When Ge1 Mn3 (No. 59) is calculated with DFT (r2SCAN), the reflectance (450 nm) is 47 %, the reflectance (550 nm) is 49 %, the reflectance (633 nm) is 51 % and the reflectance (650 nm) is 51 %.
We ran DFT (r2SCAN) on Mg2Rh3Sn (P-3m1) and found that its reflectance (450 nm) is 52 %, its reflectance (550 nm) is 53 %, its reflectance (633 nm) is 55 % and its reflectance (650 nm) is 55 %.